At the Boltzmann equation in PET-MAD, on a structure that the potential relaxed and DFT didn't, with Ca's mass set to 24.3 level, trigonal CaMgZnSbAs (space group P3m1) (temperature: 300, mass of: Ca, mass: 24.3) shows a coherence fraction κC/κL at 300 K (MLIP, BTE, one element's mass changed) of 2.27 %, a relative contribution of four-phonon processes to the scattering of heat-carrying modes at 300 K, from the Boltzmann transport equation with a machine-learned potential and one element's atomic mass modified of 8.0 %, a phonon mean free path at 50% cumulative lattice thermal conductivity at 300 K (BTE, machine-learning potential, one element's mass changed) of 46.5 nm, an a-axis lattice thermal conductivity at 300 K (BTE, machine-learned potential, atomic mass of one element modified) of 3.97 W/(m·K), a κL along b at 300 K (BTE, MLIP, one element's mass modified) of 3.97 W/(m·K) and a κ_lat,c (300 K, BTE, ML potential, mass substitution on one element) of 2.35 W/(m·K). At the r²SCAN level, rhombohedral Sn7As6Te (space group R-3) shows a magnetic moment of 0.0 μB per atom. According to r²SCAN, the (21-1) surface plane of monoclinic HfTi2O6 (space group P21/c) has a surface energy γ of 0.9 J m⁻². At the r2SCAN+rVV10 level, triclinic SnMo4Tc2Se8 (space group P-1) shows a calculated band gap Eg of 0.6 eV.